NdCu4Ag (space group F-43m); DFT (r2SCAN); E_form -0.2 eV atom⁻¹
baddeleyite-type HfO2; HSE06 with spin-orbit coupling where it matters, averaged at 300 K, over all directions; avg. mh* at the HSE06 level 2.44 m_e
Nb3SiN (space group Cmcm); DFT (r2SCAN); lowest antisite pair formation energy 5.22 eV
TlLaP2S6 (space group P21/c); DFT (r2SCAN); net spin moment 0.0 μB per atom
W11Cr5 (space group Pm); DFT (r2SCAN); cell volume per atom 15 A^3/atom
weberite-type Ba2U2O7(1 0 0); DFT (r2SCAN) (remark: may be polar); surface energy γ 1.0 J/m^2
Na4TiO4(0 1 1) (space group P-1); DFT (r2SCAN) (remark: on (011), next to Na and O); kinetic barrier to dissociative adsorption of H2 gas with the r2SCAN meta-GGA 0.115 eV; r²SCAN barrier height ΔE‡ for dissociating adsorbed H2 0.26 eV; r2SCAN transition-state energy for H2 dissociation 0.11 eV; E_ads(dissociated H2, adjacent fragments, r2SCAN) 0.09 eV
wollastonite (CaSiO3) (space group P-1); QSGW; calculated band-gap energy 9.7 eV
La2Pd2O7 (space group Fd-3m); hybrid DFT (HSE06); calculated direct band gap 2.53 eV; calculated band gap with SOC 2.03 eV
Ti6O(0001) (space group P-31m); DFT (r2SCAN); surface energy γ 2.1 J/m^2
ThNi5 (space group P6/mmm); DFT (r2SCAN); ρ 10.60 g cm⁻³; energy relative to competing phases -55 meV/atom; E_coh 5.23 eV atom⁻¹; density of states at the Fermi level 0.78 per eV per atom
ZrCuGa2(1 1 0) (space group P4/mmm); DFT (r2SCAN); surface energy γ 1.8 J/m^2
CuHgTe2 (space group I-42d); hybrid DFT (HSE06); calculated band-gap energy 0.0 eV
Ca3Ga2Ge4O14 (space group C2); DFT (r2SCAN); bulk modulus 117 GPa
Bi2MnTe4 (space group R-3m), (0001) surface; r²SCAN+rVV10; surface energy γ 0.1 J/m^2
ThCr2Si2-type SrRh2As2; DFT (r2SCAN); cell volume per atom 20 A^3/atom
Sc2TiN3(0 0 1) (space group I4/mmm); RPBE (remark: on (001), N next to Sc, H to N); E_ads(dissociated NH3, adjacent fragments, RPBE) 0.35 eV
SmMoO4Cl(0 0 1) (space group C2/m); r²SCAN+rVV10 (remark: 4f levels left out); electron affinity (semilocal DFT) 5.18 eV; IE (semilocal DFT) 8.23 eV
La3SiO2N3 (space group Fmm2); DFT (r2SCAN); E_form -2.3 eV atom⁻¹
Zn2InGaO5 (space group P63/mmc); DD-r²SCANH with spin-orbit coupling; offset of the lowest direct gap above the band gap computed with DD-r²SCANH 0.00 eV
Sr2AuSb (space group Fm-3m); r²SCAN+rVV10; E_form -1.1 eV atom⁻¹
Ho4Zr3O12 (space group P-1); r²SCAN+rVV10; bulk modulus 179 GPa
Mg2GaPN4 (space group Pc); DFT (r2SCAN); cell volume per atom 11 A^3/atom
NiCr2Se4 (space group Fd-3m); DFT (r2SCAN); E_form -0.7 eV atom⁻¹